{"formula": "Bi6MgO4(PO4)4", "sg": "#2", "xc": "r²SCAN", "bulk elastic modulus [GPa]": 70}
{"formula": "KPb2InCl6", "sg": "#146", "xc": "r2SCAN+rVV10", "energy above the hull (EAH) [meV atom⁻¹]": 65, "E_coh [eV/atom]": 3.25, "theoretical density [g/cm3]": 4.23, "ΔEf with SOC [eV/atom]": -1.426}
{"formula": "Tl4Y3NpTe8", "sg": "#166", "xc": "r2SCAN+rVV10", "magnetic moment [Bohr magnetons per atom]": 0.00}
{"formula": "LuNiZn4", "sg": "#187", "xc": "r²SCAN", "DOS(EF) [per eV per atom]": 0.45}
{"formula": "AlP3", "sg": "#166", "xc": "r²SCAN", "plasma energy [eV]": 1.08, "root-mean-square Fermi velocity [×10⁵ m/s]": 4.75, "ρ0λ product [×10⁻¹⁶ Ω m²]": 204, "ωp,min [eV]": 1.07, "largest principal plasma frequency [eV]": 1.09, "product of resistivity and electron mean free path along the most favourable axis [×10⁻¹⁶ Ω m²]": 203}
{"formula": "W3Mo", "sg": "R-3m", "xc": "r²SCAN", "W 5d orbital occupancy per atom": 4.9, "EF-referenced center of mass of the occupied W 5d partial DOS [eV]": -3.21, "Mo 4d orbital occupancy per atom": 5.2, "EF-referenced center of mass of the occupied Mo 4d partial DOS [eV]": -3.15}
{"formula": "HfCuZn11", "sg": "#12", "xc": "r²SCAN", "hafnium 5d density of states at the Fermi energy per eV per hafnium atom": 0.73, "copper 3d density of states at the Fermi energy per eV per copper atom": 0.048, "zinc 3d density of states at the Fermi energy per eV per zinc atom": 0.006}
{"formula": "HfIrAl", "sg": "#62", "xc": "r²SCAN", "Re εr at 633 nm wavelength": 2.9, "ε″(633 nm)": 20}
{"formula": "Pd2Pt7CuSb2", "sg": "#65", "xc": "r²SCAN", "bare conduction-electron plasma energy Ep [eV]": 3.32, "unscreened plasma energy (minimum over polarisation directions) [eV]": 3.13, "LSPR quality factor −ε′/ε″ (λ = 633 nm)": 0.24, "total solar absorptance of an opaque surface [%]": 33, "visible light transmittance of a 10 nm film [%]": 17, "bandwidth of hyperbolic dispersion [eV]": 0.00}
{"formula": "Sc2Co5InSi2", "sg": "P4/mbm", "xc": "r²SCAN", "average Sc Bader charge [e]": 1.60, "average Co Bader charge [e]": -0.70, "average In Bader charge [e]": 0.15, "average Si Bader charge [e]": 0.07}
{"formula": "C3H8ClNO2", "sg": "P212121", "xc": "HSE06", "computed Eg (direct) [eV]": 6.43, "computed fundamental gap including spin–orbit effects [eV]": 6.37}
{"formula": "K2ZrWN4", "sg": "#82", "xc": "r²SCAN", "energy above the hull (EAH) [meV atom⁻¹]": 0.0, "E_coh [eV/atom]": 5.30, "theoretical density [g/cm3]": 4.56, "ΔEf with SOC [eV/atom]": -0.980}